[BEEF-vdW] CoCuSnBi (P3m1), (11-20) surface, 4.1 Å film: vacuum work function = 4.37 eV
[HISS+SOC] ordered BaSe0.5Te0.5 (No. 123), (110) face, 13.5 Å thin film: calculated E_gap = 2.56 eV
[GGA-PBEsol] gamma-CuI, (110) face, 6.3 Å thin film: γ_surf = 0.12 J m-2
[r2SCAN+SOC] Ti3NbGe8 (C222), Hf substituting for Nb, 1 in 4: electronic density of states near the Fermi level (within about 0.4 eV) = 0.304 states/eV per atom
[rMS-RPBEl] Ta5VN10 (Amm2): hole effective mass m_h* harmonically averaged over directions = 0.496 m0
[GGA-PBEsol] YScSb2 (No. 164), (10-10) face, 14.5 Å thin film: calculated E_gap = 0.00 eV
[HSE06] Rb2MoWCl12 (No. 166): calculated E_gap = 0.65 eV
[BEEF-vdW] Pt5Se9Te (Cm), sheet, 2 layers (remark: doubtful): electron affinity χ = 4.96 eV
[HSE06] ordered Ge1.5Si1.5N4 (No. 146): calculated largest energy gap near the Fermi level = 4.708 eV, calculated HOMO-LUMO gap = 4.708 eV
[SCAN+rVV10] Hf3TiSe6Te2 (No. 10), I_Se (next to 3 Hf), substituted fraction x = 1/24: electronic density of states near the Fermi level (within about 0.4 eV) = 0.327 states/eV per atom
[r2SCAN+SOC] Sn2AsTe (No. 160), Ge_As, substituted fraction x = 1/7: electronic density of states near the Fermi level (within about 0.4 eV) = 0.419 states/eV per atom
[r²SCAN] TiTa5Pt2 (No. 115), neutral H_i, 32-site supercell, all Δμ = 0 relative to the elemental phases: defect formation enthalpy ΔH_f = 0.27 eV
[HSE06] Ag3In (No. 12): electronic density of states near the Fermi level (within about 0.4 eV) = 0.269 states/eV per atom
[r2SCAN+SOC] SrMg2Rh (R3m), (11-20) surface, 11.5 Å film: vacuum work function = 3.12 eV
[MACE-MPA-0 (machine-learned potential)] Ni3Cu2Ga (No. 65), (100) face, 5.5 Å thin film: γ_surf = 1.69 J m-2
[HSE06] Ta2Re3W2 (No. 8): formation energy per atom = -0.20 eV/atom
[r2SCAN+rVV10] TlCuS (No. 129), nanosheet, N = 2 layers: electron affinity χ = 2.60 eV
[OFR2] CaMgIn (No. 139), Cd_Mg, substituted fraction x = 1/10 (remark: doubtful: it includes the strain energy of another functional's geometry): ΔE_sub = -0.12 eV
[r²SCAN] ordered GeS0.5Se0.5 (No. 156), neutral v_Ge (site 5 of 6), 48-site supercell, all Δμ = 0 relative to the elemental phases (remark: doubtful: it includes the strain energy of another functional's geometry): defect formation enthalpy ΔH_f = -0.45 eV
[GGA-PBEsol] Mg2LaInSi (I4mm), (100) surface, 8.8 Å film: γ_surf = 1.10 J m-2
[BEEF-vdW] Cu2Al3 (No. 164): electronic density of states near the Fermi level (within about 0.4 eV) = 0.267 states/eV per atom
[LDA] NaTaOCl4 (No. 12), nanosheet, 1 layer thick: electron affinity χ = 5.22 eV
[vdW-DF2] TaSn2PtSe8 (No. 6): electronic density of states near the Fermi level (within about 0.4 eV) = 0.250 states/eV per atom
[GGA-PBEsol] MgIrAgIn (No. 216), neutral Ag_Ir, 32 atoms/cell: electronic density of states near the Fermi level (within about 0.4 eV) = 0.377 states/eV per atom
[HSE06] Sr2Ag2In (No. 15), (100) face, 5.1 Å thin film: calculated E_gap = 0.00 eV
[AM05] MgScPdNi (No. 216), neutral Pd_Sc, 32-site supercell, all Δμ = 0 relative to the elemental phases (remark: doubtful: it includes the strain energy of another functional's geometry): defect formation enthalpy ΔH_f = 0.97 eV
[LDA] In2Te3 (No. 12): calculated E_gap = 0.00 eV [experiment: In2Te3 (α, F-43m): band gap = 1.2 eV (0 K)]
[GGA-PBEsol] Nb2Cr3Mo (R-3m): average volume per atom = 14.3 Å^3/atom
[GGA-PBEsol] Cu2Cr3SbS8 (No. 166), neutral S_i, 28 atoms/cell: electronic density of states near the Fermi level (within about 0.4 eV) = 0.295 states/eV per atom, spin polarisation of the electronic states near the Fermi level = 45.50 %, total spin magnetic moment of the cell = 15.61 μ_B, largest local magnetic moment (spin contribution) = 2.577 μ_B
[r²SCAN] YMnGe, (001)-cut slab, thickness: approx. 14 Å, indexing: ordered cell, substitution: La for outermost Y (remark: doubtful): vacuum work function = 2.83 eV
[GGA-PBEsol] PtPd5GeSi2 (No. 38): average volume per atom = 14.3 Å^3/atom
[r²SCAN] Sr2AlNbO6 (No. 225), As_Al, substituted fraction x = 1/4: a = 7.879 Å, average bond length at the dopant site (6 nearest neighbors) = 2.074 Å, volumetric strain based on volume per atom = 3.580 %